Computed values

Calculations on Mg₄PdRh₃ (I4/mmm, no. 139) with DFT-r2SCAN yield an occupation n_4d per Rh atom of 8.9, an EF-referenced center of mass of the occupied Rh 4d partial DOS of -1.73 eV, an occupation n_4d per Pd atom of 9.6 and an EF-referenced center of mass of the occupied Pd 4d partial DOS of -3.00 eV.